HSE gives Pd on Si's site in 4H-SiC (P63mc) (4H polytype, charge -2, spin 1, on the hexagonal site of Si, about C3v symmetry, nucleus: Si with 4 C at 1.83 to 1.90 Å, 3.07 Å from the atom with the most spin, mean of 6 alike) (remark: the ground state is unsure; the isotropic part lacks core polarization) a principal ²⁹Si hyperfine value (smallest in size) of 1.48 MHz, a principal ²⁹Si hyperfine value (middle in size) of 2.01 MHz and a principal ²⁹Si hyperfine value (largest in size) of 2.45 MHz.